Calculated properties

## KNaNb2O6 (P4/mmm)
rev-vdW-DF2 results
remark: doubtful: the cell and its end members may not have kept one structure
E$_{mix}$ (ref. NaNbO$_{3}$ and KNbO$_{3}$, both P4/mbm): 10.77 meV atom⁻¹